Calculated properties

ordered Zr₀.₅Ti₀.₅O₂ (#65) by DFT (PBEsol) → average volume per atom 12 Å³/atom
ordered Hf₀.₂₅Zr₀.₇₅Si (#25) by PW91 → DOS within ~0.2 eV of E_F 0.414 states/eV per atom
ordered MnSe₀.₅Te₀.₅ (#187), +1.2% biaxial strain in the (0001) plane by PET-OMat-S (machine-learned potential) → E_strain 1.280 meV/atom, mean biaxial stress (tension positive) 0.711 GPa
TaNbC (P-3m1), +0.75% biaxial strain in the (11-20) plane by DFT-LDA → E_strain 2.305 meV/atom, mean biaxial stress (tension positive) 3.779 GPa
Pd2Si (P-62m) by r2SCAN meta-GGA → DOS within ~0.2 eV of E_F 0.194 states/eV per atom
InGaNAs (#160), +2% biaxial strain in the (11-20) plane by DFT (PBEsol) (remark: doubtful) → E_strain 4.566 meV/atom
PtNiSi₂ (#31) by DFT (PBEsol) → DOS within ~0.2 eV of E_F 0.267 states/eV per atom
Ba₃In₂O₆ (#139), -0.8% biaxial strain in the (100) plane by DFT (PBE) → hole effective mass m_h* harmonically averaged over directions 1.042 m0, E_strain 0.725 meV/atom, mean biaxial stress (tension positive) -0.848 GPa